First-principles data

Zr4Nb3N8 (space group P-1, triclinic), non-spin-polarized by r²SCAN → ΔHf -1.58 eV/atom
Mg3HfRh4 (space group P4/mmm, tetragonal) by r²SCAN → theoretical density 9.00 g/cm³, E_hull (compound itself excluded from the hull) -7 meV/atom, atomization energy per atom 4.90 eV/atom, electronic density of states at the Fermi level N(EF) 0.36 per eV per atom
La3AlSe6 (space group Cmc21) by r²SCAN → cell volume per atom 29.6 Å3/atom
ThTa2O7 (space group C2/m) by DD-r²SCANH with spin-orbit coupling → theoretical bandgap 4.91 eV
Tl3MnO4 (space group P6_3, hexagonal) by r²SCAN+U → ΔHf -1.14 eV/atom
YInTe2 (space group R-3m, rhombohedral) by HSE → theoretical minimum vertical gap between the valence and conduction bands 1.36 eV, theoretical electronic band gap Eg with SOC included 0.34 eV
Y7RhZr8N16 (space group P-1, triclinic) by GGA-PBEsol → cell volume per atom 12.7 Å3/atom
bismuth antimonate(11-2) surface (space group P2_1/c, monoclinic) by r²SCAN+rVV10 → surface formation energy 0.89 J m⁻²
MgSbO2Cl (space group P21/m) by r²SCAN+rVV10 → electron DOS mass 1.48 m0, DOS effective mass md* for holes 2.38 m0, smallest splitting between the lowest and next conduction bands near the conduction band minimum 0.71 eV, minimum directional electron effective mass 0.55 m0, heaviest principal electron mass 1.78 m0, splitting between the spin-up and spin-down conduction band minima 0.00 eV
Ga15HfSe40 (space group P1, triclinic) by r²SCAN+rVV10 → theoretical bandgap 0.46 eV
C54 TiSi2 (space group Fddd), (001) surface by r²SCAN → vacuum work function 3.60 eV; vs experiment: TiSi2 (Fddd): work function = 4 eV (approximate mid-value of reported values)
SrRh2O4 (space group Fd-3m, cubic) by r²SCAN → bulk modulus K 167 GPa